First-principles data

When the O interstitial (O_i) in wurtzite AlN (spin state with total moment 1 μB for defect charge +1 and 0 μB for defect charge 0) is calculated with HSE06 (remark: the same atoms are lower as another defect), the generalised configuration coordinate offset ΔQ between the +1 and 0 charge states is 2.72 amu^½ Å and the peak atomic displacement for the +1/0 charge-state pair is 0.40 Å.

When K on Ga's site in β-Ga2O3 (C2/m) (on the Ga site with 6 O neighbours at a mean 2.00 Å, net spin 1 μB at charge -1 and 0 μB at charge -2) is calculated with r2SCAN (remark: one charge is never the lowest (negative U)), the generalised configuration coordinate offset ΔQ between the -1 and -2 charge states is 2.19 amu^½ Å and the peak atomic displacement for the -1/-2 charge-state pair is 0.17 Å.

When a defect pair of W on the Hf site and the H interstitial (W_Hf–H_i) in monoclinic HfO2 (P2_1/c, No. 14) (M_tot = 2 μ_B at q = +1, M_tot = 1 μ_B at q = 0, metastable state at q = +1) is calculated with HISS, the generalised configuration coordinate offset ΔQ between the +1 and 0 charge states is 4.51 amu^½ Å and the peak atomic displacement for the +1/0 charge-state pair is 1.19 Å.

We ran HISS on a defect pair of P on the C site and Ti on the Si site (PC–TiSi) in 4H-SiC (on the quasi-cubic site of C and the quasi-cubic site of Si, net spin 0 μB at charge +1 and 1 μB at charge 0) and found that its generalised configuration coordinate offset ΔQ between the +1 and 0 charge states is 0.89 amu^½ Å and its peak atomic displacement for the +1/0 charge-state pair is 0.09 Å.

We ran HSE06 on a defect pair of C on the O site and F on the O site (CO–FO) in quartz (SiO2) (P3_221, No. 154) (M_tot = 1 μ_B at q = +2, M_tot = 0 μ_B at q = +1, metastable state at q = +1) (remark: one charge is never the lowest (negative U); the pair isn't bound at some charges) and found that its generalised configuration coordinate offset ΔQ between the +2 and +1 charge states is 8.17 amu^½ Å and its peak atomic displacement for the +2/+1 charge-state pair is 1.03 Å.

When interstitial-type O defect near the interface of an orthorhombic HfO2(100) layer on non-crystalline SiO2 (on the a-SiO2 side, 4.8 Å from interface 1, bonds to Si: 2 at charge 0, 2 at charge -2) is calculated with HSE06 (remark: one site in one model; a metastable level; the defect moves or rebonds away from this site; its depth differs with its charge; this method missed its lab check; includes rebonding), the mass-weighted structural difference between the equilibrium geometries in charge states 0 and -1 is 25.7 amu^½ Å.

When an interstitial C atom close to the interface between SiO2 and 4H-SiC(1-100) (interface 1, 1.1 Å into a-SiO2, charge +2: bonded to 1 C + 1 O, charge -2: bonded to 1 O + 2 Si) is calculated with HSE06 (remark: one site in one model; includes a wider rearrangement of the stack; its rebonding leaves an atom further out short of a bond; the defect moves or rebonds away from this site; its depth differs with its charge; this method missed its lab check; includes rebonding), the mass-weighted structural difference between the equilibrium geometries in charge states +2 and +1 is 31.0 amu^½ Å.

When a defect pair of Hf on the In site and a Ga monovacancy (HfIn–VGa) in InGaZnO4 (P2/m, No. 10) (ordered cation arrangement, at the In site with 6 O nearest neighbours, mean distance 2.19 Å, net magnetization 1 μB in charge state +1 and 2 μB in charge state 0, metastable structure in charge state +1) is calculated with r2SCAN (remark: may be a broken-symmetry spin state; one charge is never the lowest (negative U); one charge would lose its carrier to a band), the generalised configuration coordinate offset ΔQ between the +1 and 0 charge states is 1.04 amu^½ Å and the peak atomic displacement for the +1/0 charge-state pair is 0.06 Å.